Computed values

DFT-PBE run on KV2Se4 (P-1) finished: mass per unit volume = 4.31 g/cm^3, energy relative to competing phases = -39 meV/atom, cohesive energy per atom = 4.05 eV per atom
DFT-r2SCAN run on cubic barium lutetium tantalate (No. 225) finished: V/N = 15 Å3/atom